ordered Sc0.5Ga0.25Al0.25N (space group P3m1) / DFT-HSE06 / theoretical lowest direct band-gap energy E_dir: 3.966 eV
SeO2 (space group Fdd2) / r2SCAN+D4 / theoretical lowest direct band-gap energy E_dir: 3.906 eV